DFT-r2SCAN predicts that Nb5Cr [Cmmm] has a crystallographic density Dx of 8.434 g/cc, an average distance from each atom to its closest neighbor of 2.687 angstrom, a unit cell dimension a of 4.706 angstrom, a lattice parameter b of 13.35 angstrom, a length of lattice vector c of 3.237 angstrom and an average first-shell bond length around the Nb site of 2.961 angstrom.

DFT-PBEsol predicts that Al5 Ca1 Rh1 [P4/mmm, tetragonal] has a ΔHf of -0.47 eV/atom.

DFT-r2SCAN gives Ag2 O2 Sr1 [C2/c, monoclinic] (remark: doubtful) a one-third of the trace of the high-frequency dielectric tensor of 5.494 and a long-wavelength index of refraction (isotropic average) of 2.344.

PET-MAD-S 1.6 (machine-learned potential) predicts that S1 Ta1 [I41md, tetragonal] has a wavenumber of the lowest-lying optical phonon at the Brillouin zone centre (negative if imaginary) of 101.0 cm⁻¹.

DFT-r2SCAN gives ScGaAlN3 [Imm2] (+0.75% uniaxial strain along [010]) a wavenumber of the lowest-lying optical phonon at the Brillouin zone centre (negative if imaginary) of 84.27 cm⁻¹.

DFT-HSE06 predicts that Cu1 Ga1 N2 Ti4 [P-6m2, hexagonal] has a density of states within about 0.2 eV of the Fermi energy of 0.398 states/eV per atom.

DFT-PBEsol gives Ba1 Pt1 Se6 [P-1, triclinic] a bulk elastic modulus of 22 GPa.

TM gives Al1 C1 Nb1 [P4/nmm, tetragonal] a cell volume per atom of 12.9 Å³ per atom.

DFT-HSE06 gives Ca2 F7 K3 [I4/mmm, tetragonal] a theoretical band gap of 8.11 eV.

DFT-r2SCAN gives Li1 S2 Sc1 [P-3m1, trigonal] a cell volume per atom of 18.0 Å³ per atom.

DFT-r2SCAN predicts that In1 O1 [I4/mmm, tetragonal] (+1% biaxial strain in the (001) plane) has a ΔE vs. the undeformed cell of 1.874 meV atom⁻¹ and a direction-averaged in-plane stress σip (positive for tension) of 1.822 GPa.

PET-OMAD-S (machine-learned potential) predicts that Ca3 Se2 Te1 [P-3m1, trigonal] has a bulk elastic modulus of 45 GPa.

DFT-HSE06 gives As1 Ba1 Cd1 H1 [P4/nmm, tetragonal] a ΔHf of -0.73 eV/atom.

DFT-PBEsol gives Al4 Ga1 P5 [I-4, tetragonal] a long-wavelength index of refraction (isotropic average) of 2.956.

DFT-PBEsol gives RbKSe5 [Cm] a unit cell dimension a of 10.53 angstrom, a lattice parameter b of 8.388 angstrom, a length of lattice vector c of 5.144 angstrom, a crystallographic density Dx of 4.283 g/cc, an average distance from each atom to its closest neighbor of 2.709 angstrom and a lattice angle β of the conventional cell of 117.5 deg.

DFT-HSE06 gives Al1 As2 Ga2 P1 [Cm, monoclinic] a theoretical band gap of 2.12 eV.

DFT-r2SCAN gives BaMn2Bi2 [I4/mmm] (at 0.5 GPa) a wavenumber of the lowest-lying optical phonon at the Brillouin zone centre (negative if imaginary) of 57.95 cm⁻¹.

DFT-HSE06 predicts that Hg4SnPb3S4 [P3m1] (remark: doubtful: it relaxed to a cell whose proportions differ from the given one's by over 8%) has a cell volume per atom of 30.1 Å³ per atom.

DFT-PBEsol predicts that Al3 B1 Ga1 P5 [R3m, rhombohedral] (-1% biaxial strain in the (0001) plane) (remark: without LO-TO splitting) has a highest-frequency Γ mode without LO–TO splitting of 718 cm⁻¹.

BEEF-vdW gives Au2 Cd3 Ir1 [P4/mmm, tetragonal] a theoretical band gap of 0.00 eV.

PET-OMAD-S (machine-learned potential) predicts that N2 Ta1 Ti1 [P321, trigonal] has a Hill shear modulus of 157.3 GPa, an E_VRH of 395.0 GPa, an elastic stiffness coefficient c11 of 445.4 GPa, an elastic stiffness coefficient c12 of 199.1 GPa, an elastic stiffness coefficient c13 of 136.7 GPa and an elastic stiffness coefficient c33 of 588.9 GPa.

rVV10 predicts that AlCl3 [R-3] (at 6 GPa) has a wavenumber of the lowest-lying optical phonon at the Brillouin zone centre (negative if imaginary) of 136.2 cm⁻¹.

AM05 predicts that In1 Ni1 Zr2 [P4/mmm, tetragonal] has a ΔHf of -0.33 eV/atom.

DFT (LDA) gives Al1 C4 Hf2 Zr1 [Pmmm, orthorhombic] a ΔHf of -0.51 eV/atom.

AM05 predicts that CuAl2-type In2Cu [I4/mcm, tetragonal] has a cell volume per atom of 19.2 Å³ per atom.

DFT-r2SCAN predicts that Hg3 S1 Se2 [P3m1, trigonal] (-0.8% uniaxial strain along [11-20]) has a cell volume per atom of 28.3 Å³ per atom.

DFT-r2SCAN gives K1 Rb1 Te5 [Cm, monoclinic] a bulk elastic modulus of 16 GPa.

PET-OMAD-S (machine-learned potential) gives rutile GeO2 [P42/mnm, tetragonal] (-2.25% biaxial strain in the (110) plane, other dimensions held) a ΔE vs. the undeformed cell of 21.04 meV atom⁻¹ and a direction-averaged in-plane stress σip (positive for tension) of -16.74 GPa.

DFT-r2SCAN predicts that diamond-cubic Ge [Fd-3m, cubic] has a unit cell dimension a of 5.675 angstrom, a crystallographic density Dx of 5.279 g/cc, an average distance from each atom to its closest neighbor of 2.457 angstrom and a min. NN distance for Ge of 2.457 angstrom. When it is measured, a = 5.646 Å (298 K) and the density is 5.323 g/cm³ (diamond cubic, 293 K).

DFT-PBEsol gives C1 Mg1 N2 [P63/mmc, hexagonal] (+0.75% shear strain between [1-100] and [11-20]) a ΔE vs. the undeformed cell of 0.094 meV atom⁻¹ and a shear component of the stress tensor of 0.384 GPa.

DFT-r2SCAN gives Rb2ZnSe2 [Ibam] a ΔHf of -1.23 eV/atom.

DD-RSH-CAM predicts that Cs2 Pd2 Rb1 S4 Tl1 [Cm, monoclinic] (+2.25% shear strain between [001] and [010]) has a theoretical minimum direct band gap of 2.813 eV.